Compound  Symmetry  System  Method  Result
tetragonal GaPd<sub>8</sub>  I4/mmm, no. 139  -  r2SCAN  average QTAIM charge of Pd -0.10 e; average QTAIM charge of Ga 0.77 e
monoclinic NbCs<sub>2</sub>F<sub>6</sub>  C2/m, no. 12  -  HSE06  calculated E<sub>gap</sub> 2.31 eV
cubic PuMgK<sub>2</sub>O<sub>6</sub>  Fm-3m, no. 225  -  r2SCAN shifted to the HSE06 gap  direct absorption coefficient at 589 nm 0.00 per μm; ideal PCE at 0.5 μm absorber thickness (direct transitions only) 5.3 %
formic acid (CH2O2)  Pna21  -  r2SCAN+rVV10  average electron effective mass 3.10 m₀
triclinic RbF<sub>4</sub>  P1, no. 1  -  r2SCAN  electron effective mass along [1−10] 0.95 m₀
tetragonal RuCoScSi<sub>2</sub>  I-4m2, no. 119  -  HSE06  calculated E<sub>gap</sub> 0.00 eV
orthorhombic IrDyGe<sub>2</sub>  Immm, no. 71  -  r2SCAN  Fermi-level DOS including spin-orbit effects 0.29 per eV per atom
Ca2OsO6  P42/mnm  -  r2SCAN  r2SCAN E<sub>g</sub> w/o SOC 1.17 eV
tetragonal Ga<sub>2</sub>Zr<sub>3</sub>  P4/mbm, no. 127  -  r2SCAN  second-order elastic constant C<sub>11</sub> 216 GPa; second-order elastic constant C<sub>12</sub> 61.4 GPa; second-order elastic constant C<sub>13</sub> 85.3 GPa; second-order elastic constant C<sub>33</sub> 155 GPa; second-order elastic constant C<sub>44</sub> 90.1 GPa; second-order elastic constant C<sub>66</sub> 73.4 GPa
monoclinic USr<sub>2</sub>Tl<sub>3</sub>S<sub>6</sub>  C2/m, no. 12  -  r2SCAN+rVV10  enthalpy of formation -1.50 eV atom⁻¹
orthorhombic VCr<sub>2</sub>O<sub>6</sub>  Pbcn, no. 60  -  r2SCAN+U  zz component of the V electric-field-gradient tensor in its principal axis system 2.92 ×10²¹ V/m²; V quadrupolar asymmetry parameter η<sub>Q</sub> 0.89; V quadrupolar coupling constant C<sub>Q</sub> (absolute value) 3.67 MHz; highest-frequency V NQR line 0.721 MHz
monoclinic Sc<sub>2</sub>K<sub>2</sub>TeS<sub>6</sub>  C2/m, no. 12  -  r2SCAN+rVV10  Pugh's ductility index (B/G) 1.60; compressional wave velocity 5.13 km/s; shear wave velocity 2.99 km/s; average elastic wave velocity v<sub>m</sub> 3.32 km/s; Debye temperature θ<sub>D</sub> 337 K; minimal lattice thermal conductivity (k<sub>min</sub>) 0.72 W/mK
cubic AuPdZrMg  F-43m, no. 216  197Au Mössbauer spectrum  r2SCAN  ΔE<sub>Q</sub>(Au) 0.00 mm/s
Sr3Mg  P4/mmm  -  r2SCAN  second-order elastic constant C<sub>11</sub> 25.0 GPa; second-order elastic constant C<sub>12</sub> 6.8 GPa; second-order elastic constant C<sub>13</sub> 12.3 GPa; second-order elastic constant C<sub>33</sub> 20.9 GPa; second-order elastic constant C<sub>44</sub> 11.9 GPa; second-order elastic constant C<sub>66</sub> 10.7 GPa
monoclinic Ca<sub>3</sub>Si<sub>2</sub>As<sub>4</sub>  P2<sub>1</sub>/c, no. 14  -  r2SCAN  enthalpy of formation -0.99 eV atom⁻¹
TiIr  Cmcm  -  r2SCAN  mean ε2 over 800–2500 nm (interband only, no Drude term) 33
L21 AlZrNi<sub>2</sub>  -  -  r2SCAN  nickel 3d occupation number per atom 8.9; occupied Ni 3d band center relative to the Fermi level -2.18 eV; zirconium 4d occupation number per atom 3.2; occupied Zr 4d band center relative to the Fermi level -2.93 eV; aluminum 3p occupation number per atom 2.6; occupied Al 3p band center relative to the Fermi level -3.28 eV
CH8N10  P-1  -  r2SCAN+rVV10  nearest-neighbour H–N distance 1.01 Å; nearest-neighbour spacing d(N–N) 1.31 Å; nearest-neighbour C–N distance 1.33 Å
orthorhombic FrClO<sub>4</sub>  Pnma, no. 62  -  r2SCAN  nearest-neighbour Cl–O distance 1.44 Å; nearest-neighbour Fr–O distance 3.23 Å
monoclinic europium(III) chloride (EuCl<sub>3</sub>)  P2<sub>1</sub>/m, no. 11  -  r2SCAN+rVV10  average atomic basin volume of europium from Bader analysis 16.5 Å³; average atomic basin volume of chlorine from Bader analysis 26.4 Å³
EuScGe2O7  C2  -  r2SCAN  μ_Eu 5.93 Bohr magnetons
orthorhombic MgFe<sub>2</sub>O<sub>5</sub>B  Pbam, no. 55  -  r2SCAN+U shifted to the HSE06 gap  n(0) 2.07; ε<sub>inf</sub> 4.29; index of refraction n for 589 nm light 1.72; long-wavelength birefringence 0.188; refractive-index anisotropy at 589 nm 0.931; direct absorption onset at α = 1 μm⁻¹ 1.72 eV
monoclinic VP<sub>4</sub>O<sub>12</sub>  P2<sub>1</sub>, no. 4  -  r2SCAN+U  K<sub>0</sub> 30 GPa
monoclinic La<sub>2</sub>PN  P2/c, no. 13  -  r2SCAN  nearest-neighbour La–N distance 2.37 Å; nearest-neighbour La–P distance 2.99 Å